Calculated properties

According to HSE06-D3(BJ) on r²SCAN+rVV10 geometries, a single Ar atom interacting with a free-standing graphene sheet with one C vacancy (remark: r2SCAN+rVV10 missed its lab check on the few such cases measured; partly strain, at r2SCAN+rVV10's lattice constant) has a ΔE (free gas → permeation TS) of 9.27 eV and a translocation barrier measured from the physisorption minimum of 9.37 eV.
According to r²SCAN, P42/nmc tetragonal Hf0.5Zr0.5O2, Mg on 3.12% of cation sites, compensating O vacancies on 1.56% of O sites (in-plane cell vectors of the polar phase's (111) plane scaled by 0% biaxial strain, own orientation of lowest energy, one special quasi-random Zr16Hf15MgO63 cell) (remark: not checked against measurements) has an average high-frequency dielectric constant ε_∞ of 4.83.
According to r²SCAN+rVV10, the reaction Si-O + NH3 → Si-NH2 + H-O of one molecule with one Si-O bond in porous low-k organosilicate glass (SiCOH) with two methyl groups per three Si atoms (simulated as Si27C18O45H54) (after reaction at a single site chosen for low TS energy (bond length 1.64 Å, attacked Si bound to 3 O and 1 C, leaving O bound to 2 Si at 131° to the reacting bond)) (remark: the glass is a bond-switching model) has a partial charge of the attacked silicon from Bader analysis of 3.11 e, an atoms-in-molecules (AIM) net charge of the leaving oxygen of -1.50 e, a Bader charge on the N atom of the molecule of -1.59 e and a partial charge (Bader) on the transferred H of 0.64 e.
According to LAK on r²SCAN geometries, an O atom (bonded to 3 Ga; 3.68 Å from the defect) at interstitial H (charge +1; as a hydroxyl; nearest metals In at 2.5 Å, In at 2.7 Å, In at 2.7 Å, Zn at 2.7 Å and Ga at 2.7 Å) in amorphous InGaZnO4 (cooled at 3 K/ps) (remark: such values missed their lab check; a learned potential made the glass) has a ¹⁷O quadrupolar coupling constant C_Q of 5.90 MHz.
At the rev-vdW-DF2 level, an ordered monolayer of the thiol C2H6S (R-SH → RS* + H*, R = ethyl, H* on a surface anion) on clean alpha-Al2O3 (0001) (Γ = 2.56 molecules nm⁻², 1/cell) shows a mean molecule–substrate bond count of 1 per molecule and a distance from the adsorbed molecule's S to the surface Al it is bonded to of 2.21 Å.
At the PBEsol level, P42/nmc tetragonal HfO2, Mg on 3.12% of cation sites, compensating O vacancies on 1.56% of O sites (in-plane cell vectors of the polar phase's (111) plane scaled by -3% biaxial strain, own orientation of lowest energy, one special quasi-random Hf31MgO63 cell) (remark: not checked against measurements; the tetragonal cell is distorted, and is tetragonal only on average) shows an average high-frequency dielectric constant ε_∞ of 4.90.
At the ωB97X-D3(BJ) level, gaseous NbCl2⁻ (triplet, anion of: niobium dichloride) (remark: a ground state's spin is unsure) shows a central atom–ligand distance d(Nb–Cl) of 2.349 Å and a bond angle ∠(Cl–Nb–Cl) of 180 degrees.
According to HISS, a regular Zn-O bond near the interface of amorphous Al2O3 on amorphous InGaZn4O7 (0.2 Å into the amorphous Al2O3 from interface 1, total charge 0, reaction: among the atoms of Zn-O + HF, a step that breaks Zn-O, O-H, O-Al, Al-O, Al-O, Al-O, Al-O and F-H and forms Ga-O, O-Al, O-Al, O-Al, Al-O, Al-F, Al-O, Al-O, Al-O, Al-F, Al-O and O-H) (remark: one path at one site in one model; a more direct path may be much lower; an end point may not be fully relaxed; may include a change elsewhere in the stack; more than one step, with one saddle converged; the path dips below its start; not checked against measurements) has a barrier for the forward reaction of 0.21 eV.